First-principles data

ωB97X-D3(BJ) predicts that the gas-phase ligand metathesis Ir(acac)(CO)2 + BH3 → IrH(CO)2 + BH2OC(CH3)(CHC(CH3)(O)) (acac: acetylacetonate) has a length of the newly formed Ir–H bond in the first product of 1.54 Å, a MBO of the newly formed Ir–H bond in product 1 of 0.97, a charge on Ir in the first product from Hirshfeld population analysis of -0.01 e, a r(B–O) for the bond formed in the second product of 1.53 Å, a Mayer bond order between the newly bonded B and O atoms in the second product of 1.58 and a Hirshfeld charge on B in the second product of 0.06 e. ωB97X-D3(BJ) predicts that the gas-phase ligand exchange IrCl3 + AlH3 → IrHCl2 + AlH2Cl has a length of the newly formed Ir–H bond in the first product of 1.54 Å, a MBO of the newly formed Ir–H bond in product 1 of 0.98, a charge on Ir in the first product from Hirshfeld population analysis of 0.21 e, a r(Al–Cl) for the bond formed in the second product of 2.10 Å, a Mayer bond order between the newly bonded Al and Cl atoms in the second product of 1.18 and a Hirshfeld charge on Al in the second product of 0.52 e.